Task: estimate the r²SCAN result for one impact of a neutral 50 eV Ar atom on bare W(110) (incident along the normal, on a line that passes 0.87 Å from W at the top and 0.84 Å from W 2.1 Å below the top, slab at 0 K, at the moment of the greatest force on the projectile) (remark: not checked against measurements; one trajectory, not a mean).
Answer: P.E. w.r.t. the resting slab and a non-interacting projectile 29.31 eV